Computed values

Calculations on the (100) surface of ScIn2N3 (space group Cmc21) (16.0 Å film) with GGA-PBE yield a conduction band minimum below the vacuum level of 4.26 eV.
Calculations on an ordered Ga0.5Al0.5Sb(11-20) slab (space group R3m) (13.0 Å film) with GGA-PBEsol yield a conduction band minimum below the vacuum level of 4.15 eV.
With optB88-vdW, we obtain for the (11-20) surface of Sn2STe (space group R-3m) (8.5 Å film) a conduction band minimum below the vacuum level of 3.92 eV.
With HSE06@PBE, we obtain for an ordered CsBr0.5I0.5(110) slab (space group P4/mmm) (15.5 Å film) a conduction band minimum below the vacuum level of 1.23 eV.
With LDA, we obtain for a 2D slab of ordered InSe0.5S0.5 (space group R3m) (3 layers) (remark: doubtful) a conduction band minimum below the vacuum level of 5.40 eV.
With r²SCAN+D3(BJ)-ATM, we obtain for the (11-20) surface of A-type Y2O3 (space group P-3m1) (9.2 Å film) a conduction band minimum below the vacuum level of 1.18 eV. Experiment gives Y2O3 (Ia-3) an electron affinity of 1.84 eV.
Calculations on an In3GaAlAs5(11-20) slab (space group R3m) (6.3 Å film) with GGA-PBEsol yield a conduction band minimum below the vacuum level of 4.70 eV.
Calculations on the (100) facet of N-melilite (Y2Si3N4O3) (11.4 Å film) with r²SCAN yield a conduction band minimum below the vacuum level of 2.69 eV.